r2SCAN-L gives AgAlCOCl4 (No. 2) (remark: doubtful: it includes the strain energy of another functional's geometry) an energy of formation of -1.17 eV/atom.
Measurements on MgTe (wurtzite, P63mc) find a density of 3.85 g/cm³. HSE06+D3 gives MgTe (P4/nmm) a lattice constant a of 4.734 Å, a density of 4.037 g/cm³ and a mean distance to the nearest neighbour of 2.820 Å.
hybrid DFT (HSE06) predicts that CoSnCl5F (No. 1) has a mean electron mass of 0.71 m_e.
vdW-DF-cx gives La2PdCuZn4 (No. 38) a calculated band gap of 0.00 eV.
DFT-PBEsol gives InGaAlBSb4 (No. 6) a density of states within about 0.4 eV of the Fermi level of 0.097 states/eV per atom, a shear modulus (Hill average) of 29.75 GPa, a Young's modulus (Hill average) of 75.69 GPa, a highest zone-centre vibration of the computed cell of 487.3 cm⁻¹, an energy of mixing from InGaAl2Sb4 and InGaB2Sb4 in the Amm2 structure of 35.33 meV/atom and a Poisson's ratio (Hill average) of 0.272.
DFT (r2SCAN) gives HfZr3V4Sn4 (No. 38) (remark: doubtful: the cell and its end members may not have kept one structure) an energy of mixing from HfVSn and ZrVSn in the I4/mmm structure of -0.042 meV/atom.
optPBE-vdW gives Heusler TiRu2Sn (No. 225) a volume of 15.7 Å³/atom.
hybrid DFT (HSE06) predicts that LuMgNO (No. 123) has a mean electron mass of 0.27 m_e.
CHGNet 0.3.0 (machine-learned potential) gives ordered In0.25Al0.75N (No. 160) (+3.6% (0001) biaxial strain, out-of-plane dimension fixed) an energy relative to the unstrained cell of 34.04 meV/atom and a mean in-plane stress, positive in tension of 11.40 GPa.
MACE-MPA-0 (machine-learned potential) predicts that ordered Hf1.5Ti0.5Pd (No. 99) (biaxially strained by -2.4% in the (001) plane) has a volume of 18.4 Å³/atom.
DFT (r2SCAN) predicts that SrSb3 (No. 12) has a density of 5.495 g/cm³, a mean distance to the nearest neighbour of 2.976 Å, a lattice constant a of 13.07 Å, a lattice constant b of 8.755 Å, a lattice constant c of 5.187 Å and a β of the conventional cell of 112.7 °.
DFT-PBEsol gives BaCuSn3 (No. 107) (biaxially strained by -1% in the (100) plane) (remark: without LO-TO splitting) a top optical phonon of 185 cm-1.